Task: estimate the r2SCAN+rVV10 result for the reaction ZrBr4* → Zr vacancy + ZrBr4(g) at a top Zr atom (originally bonded to 6 F) on (100) face of β-ZrF4 (1.54 nm² cell) (remark: not checked against measurements; a state may be metastable).
Answer: desorption energy of the etching product 1.95 eV

Task: estimate the HSE06-D3(BJ)//r2SCAN+rVV10 result for the reaction Hf(THF)* + 4 F* → Hf vacancy + HfF4(THF)(g) at a top Hf atom (originally bonded to 6 F) on (100) HfF4 surface (1.52 nm² cell) (remark: not checked against measurements).
Answer: desorption energy of the etching product 3.85 eV

Q: What does RPBE//r2SCAN+rVV10 give for the reaction Hf(CH3COO)3* + F* → Hf vacancy + HfF(CH3COO)3(g) at a top Hf atom (originally bonded to already come out onto the surface, 6.3 Å from its site, and has 6 F) on fluorinated monoclinic HfO2(-111), with 18.3 F per nm² (in a rebuilt form of the surface, 1.31 nm² cell) (remark: not checked against measurements; includes a rearrangement of the surface; the surface has many rebuilt forms, and lower ones may exist; the surface is metastable, as it has a lower form)?
A: The desorption energy of the etching product is 0.04 eV.

Task: estimate the HSE06-D3(BJ)//r2SCAN+rVV10 result for the reaction Ga(CH3COO)3* → Ga vacancy + Ga(CH3COO)3(g) at a top Ga atom (originally bonded to 3 F and 2 O) on β-Ga2O3(010) slab with a fluorinated surface holding 11.6 F per nm² (1.37 nm² cell) (remark: not checked against measurements; a state may be metastable; the surface is metastable, as it has a lower form).
Answer: desorption energy of the etching product 5.16 eV

Q: What does ωB97M-V//r2SCAN+rVV10 give for the reaction Ga(CH3)* + 2 F* → Ga vacancy + GaF2(CH3)(g) at a top Ga atom (originally bonded to 6 F) on sixfold-coordinated site on GaF3(01-12) (2.01 nm² cell) (remark: not checked against measurements; a state may be metastable)?
A: The desorption energy of the etching product is 4.09 eV.

Q: What does rev-vdW-DF2//r2SCAN+rVV10 give for the reaction Ca(CH3)* + F* → Ca vacancy + CaF(CH3)(g) at a top Ca atom (originally bonded to 7 F) on (111) CaF2 surface (1.52 nm² cell) (remark: not checked against measurements)?
A: The desorption energy of the etching product is 5.47 eV.

Q: What does r2SCAN+rVV10 give for the reaction Ni(CNCH3)2* + 2 Cl* → Ni vacancy + NiCl2(CNCH3)2(g) at a top Ni atom (originally bonded to 5 Cl) on NiCl2(10-14) (1.44 nm² cell) (remark: not checked against measurements; another spin state is close in energy)?
A: The desorption energy of the etching product is 2.54 eV.

Task: estimate the rev-vdW-DF2//r2SCAN+rVV10 result for the reaction Al(NMe2)* + 2 F* → Al vacancy + AlF2(NMe2)(g) at a top Al atom (originally bonded to 3 O and 3 F) on fluorinated α-Al2O3(0001), with 15.3 F per nm² (1.37 nm² cell) (remark: not checked against measurements).
Answer: desorption energy of the etching product 2.88 eV

Q: What does ωB97M-V//r2SCAN+rVV10 give for the reaction Al(CO)* + 3 F* → AlF3(CO)(g) at the added Al atom (originally bonded to 5 F) on α-AlF3(01-12) with one added AlF3 unit (1.92 nm² cell) (remark: not checked against measurements; a state may be metastable)?
A: The desorption energy of the etching product is 2.57 eV.

Task: estimate the rev-vdW-DF2//r2SCAN+rVV10 result for the reaction Zr(CH3)* + 3 F* → Zr vacancy + ZrF3(CH3)(g) at a top Zr atom (originally bonded to 6 F) on (-111) face of β-ZrF4 (1.80 nm² cell) (remark: not checked against measurements).
Answer: desorption energy of the etching product 1.89 eV